crystal	space group	system	method	remark	result
cubic In2MgS4	Fd-3m	S_In defect, under the most favorable growth conditions for the defect	r2SCAN with HSE06 band edges	further charges may be stable	formation energy with Fermi level at valence band top (charge +1) 1.14 eV; formation energy with Fermi level at valence band top (charge 0) 2.41 eV; formation energy with Fermi level at valence band top (charge -1) 4.25 eV; formation energy with Fermi level at valence band top (charge -2) 6.57 eV; formation energy with Fermi level at valence band top (charge -3) 8.77 eV
Ti2.25Nb0.75Se4	P63/m	randomly mixed alloy	r2SCAN	-	mixing energy 10.5 meV/atom; interaction parameter 0.130 eV per shared site; density 5.36 g/cm³; volume above Vegard's law -0.1 %